r2SCAN+rVV10 shifted to the HSE06 gap run on C18H28Cl4N4O10S2Zn in P-1 finished: onset of direct absorption at 1 per μm = 4.42 eV, calculated onset above band gap = 0.00 eV, onset of direct absorption at 10 per μm = 4.42 eV, direct absorption at 589 nm = 0.00 per μm, efficiency of an ideal solar cell 0.5 μm thick by direct absorption = 0.0 %
r2SCAN shifted to the HSE06 gap run on CaMoO3(SeO3) in P-1 finished: onset of direct absorption at 1 per μm = 3.52 eV, calculated onset above band gap = 0.10 eV, onset of direct absorption at 10 per μm = 4.25 eV, direct absorption at 589 nm = 0.00 per μm, efficiency of an ideal solar cell 0.5 μm thick by direct absorption = 1.1 %